Simulation summary

Formula, Symmetry, Case, Method, Remark, Result
CdCN2, I-42d, "+1.5% biaxial strain in the (100) plane, other dimensions held", HSE06 hybrid DFT, without LO-TO splitting, highest optical phonon frequency at Γ 2079 cm^-1
tetragonal NaAlPo2, I4/mcm, -, r2SCAN meta-GGA, -, "orientationally averaged electronic relative permittivity εr,∞ 8.163; isotropically averaged refractive index n(λ → ∞) 2.857"
monoclinic AlGa3GeAs2Se, Cm, -, HSE06 hybrid DFT, -, calculated band gap Eg 1.50 eV
Sr2ThCu2S5, C2/m, -, SG4, -, cell volume per atom 21.4 Å^3/atom
monoclinic HfTiRuPtSb2, Cc, uniaxial strain ε = +0.8% along [010], DFT (PBEsol), doubtful, "orientationally averaged electronic relative permittivity εr,∞ 18.45; isotropically averaged refractive index n(λ → ∞) 4.295"
NbW4TiC6, P-6m2, -, r2SCAN meta-GGA, -, ρ 12.34 g/cm^3; average distance from each atom to its closest neighbor 2.191 angstrom; a-axis lattice constant 2.947 angstrom; c-axis lattice parameter 16.97 angstrom; average distance from the Ti site to its 6 nearest neighbors 2.234 angstrom
rhombohedral In5N2PAs2, R3m, under biaxial strain of +1.6% in the (0001) plane, HISS, -, mean density of states in a window of roughly ±0.2 eV centred on EF 0.047 states/eV per atom; E(ε) − E(0) 5.315 meV per atom; half-trace of the in-plane stress tensor (compression negative) 2.406 GPa
Ba2Se2S, Cmc21, -, r2SCAN meta-GGA, -, highest Γ-point phonon frequency of the simulation cell 313.8 cm^-1; mixing enthalpy with respect to Cmc21 Ba2Se3 and Cmc21 Ba2S3 -20.07 meV per atom
tetragonal CsK2AsO4, I-42m, -, HSE06+BSE, -, electron–hole binding energy of the lowest direct excitonic state 1.182 eV; index of refraction at 589 nm (excitons included) 1.731
orthorhombic Sc2Co5IrB4, Cmmm, -, RPA@r2SCAN, -, formation enthalpy -0.47 eV atom⁻¹
Fe5Al2, R-3m, -, r2SCAN meta-GGA, -, lowest zone-center optical phonon frequency (negative if imaginary) 149.5 cm^-1
rhombohedral AlB6N4P3, R3m, under biaxial strain of -1.5% in the (0001) plane, vdW-DF-cx, -, mean density of states in a window of roughly ±0.4 eV centred on EF 0.052 states/eV per atom
tetragonal TiTaCu2Ge4, P4mm, -, DFT (PBEsol), -, bulk modulus K 148 GPa
orthorhombic Ru2PtAg, Pmmm, -, HSE06 hybrid DFT, doubtful: it includes the strain energy of another functional's geometry, formation enthalpy 0.47 eV atom⁻¹
orthorhombic zinc tantalate (ZnTa2O6), Imm2, -, r2SCAN meta-GGA, -, formation enthalpy -2.74 eV atom⁻¹
tetragonal SrScPd2Al, I-4m2, -, r2SCAN meta-GGA, -, a-axis lattice constant 4.292 angstrom; c-axis lattice parameter 11.81 angstrom; ρ 5.685 g/cm^3; average distance from each atom to its closest neighbor 2.790 angstrom
trigonal In4Al2AsSb5, P3m1, "+2% equibiaxial strain in (0001), other strain components zero", TM, -, calculated band gap Eg 0.00 eV
monoclinic MgZn3S2Te2, C2, -, HSE06 hybrid DFT, without LO-TO splitting, highest optical phonon frequency at Γ 344 cm^-1
hexagonal Re3SnGe2, P6/mmm, in the unit cell of Mn3SnGe2, r2SCAN meta-GGA, -, calculated band gap Eg 0.00 eV
orthorhombic B4PAsSb2, Amm2, under biaxial strain of -1.5% in the (010) plane, DFT (PBEsol), without LO-TO splitting, highest optical phonon frequency at Γ 711 cm^-1
monoclinic InGa3P2Sb2, Pm, uniaxial strain ε = -4.5% along [100], r2SCAN-L, -, mean density of states in a window of roughly ±0.2 eV centred on EF 0.043 states/eV per atom
orthorhombic CuBSSe, I212121, -, r2SCAN meta-GGA, -, mh* (harmonic average over directions) 0.645 m_e
orthorhombic YBiOS2, Ima2, -, SevenNet-0 (machine-learned potential), -, formation enthalpy -1.59 eV atom⁻¹
orthorhombic Ba2CuAgGe6, Amm2, -, HSE06 hybrid DFT, -, mean density of states in a window of roughly ±0.4 eV centred on EF 0.209 states/eV per atom; highest Γ-point phonon frequency of the simulation cell 208.7 cm^-1